When Mn6Nb2Ti3Zn (P-1) is calculated with DFT-r2SCAN, the theoretical density is 6.61 g/cm^3, the cohesive energy of the solid is 4.05 eV/atom and the density of states at the Fermi energy is 0.683 per eV per atom.
When CCaV (P-1) is calculated with DFT-r2SCAN, the cell volume per atom is 20.9 Å3/atom.
We ran r²SCAN+U on FeTaO4 (I41md) and found that its theoretical density is 7.47 g/cm^3 and its energy above the convex hull of competing phases is 19 meV/atom.
We ran DFT-r2SCAN on CuO3Zn2 (P63/mmc) and found that its cell volume per atom is 11.1 Å3/atom.
We ran r²SCAN+U on Ni2O6SiTi (R3) and found that its maximum magnetic moment on an individual atom is 1.69 Bohr magnetons, its saturation magnetization is 0.00 T and its magnetic energy difference ΔE = E_other − E_FM (lowest-energy other order) is -3 meV per magnetic atom.
We ran DFT-r2SCAN on CuO6W2 (P-1) and found that its theoretical density is 7.24 g/cm^3, its energy above the convex hull of competing phases is 42 meV/atom, its cohesive energy of the solid is 6.11 eV/atom and its density of states at the Fermi energy is 0.10 per eV per atom.
We ran DFT-r2SCAN on Ca2MnO6Ru (P21/c) and found that its altermagnetic (AM) stabilisation energy ΔE = min(E_non-AM) − min(E_AM) is -55.6 meV per magnetic atom.
When 2H-stannic sulfide (P-3m1) is calculated with r²SCAN+rVV10, the energy per unit area required to peel a layer from the bulk is 16.1 meV/Å², the depth of the highest occupied state below the vacuum level in an isolated layer is 7.11 eV, the areal magnetization of an isolated monolayer is 0 μB per nm², the calculated smallest direct bandgap minus fundamental bandgap of an isolated layer is 0.26 eV and the calculated E_g(monolayer) − E_g(bulk) is 0.22 eV.
When Cu4Bi2O (P1) is calculated with r²SCAN+rVV10, the cell volume per atom is 17.3 Å3/atom.
When lithiomarsturite (Ca2HLiMn2O15Si5) is calculated with r²SCAN+U, the maximum magnetic moment on an individual atom is 4.24 Bohr magnetons, the saturation magnetization is 0.00 T and the magnetic energy difference ΔE = E_other − E_FM (lowest-energy other order) is -1 meV per magnetic atom.
When CsFeO2 (C2/c) is calculated with r²SCAN+U, the theoretical density is 4.33 g/cm^3 and the energy above the convex hull of competing phases is 132 meV/atom.
We ran DFT-r2SCAN on Cu3InO6 (P21/c) and found that its enthalpy of formation is -0.91 eV/atom.